| Crystal | System | Functional | Remark | Calculated band gap (counting any defect levels) [eV] |
|---|---|---|---|---|
| antipolar orthorhombic (Pbca) HfO2 with Gd on 6.25% of the cation sites and compensating vacancies on 1.56% of the O sites | clamped to the polar phase's (111) plane at +2% biaxial strain, in its own lowest orientation, one quasi-random Hf30Gd2O63 cell | PBEsol | not checked against measurements; 4f levels left out | 4.04 |
| antipolar orthorhombic (Pbca) HfO2 with Y on 6.25% of the cation sites and compensating vacancies on 1.56% of the O sites | clamped to the polar phase's (111) plane at -2% biaxial strain, in its own lowest orientation, one quasi-random Hf30Y2O63 cell | r2SCAN+rVV10 | not checked against measurements | 4.39 |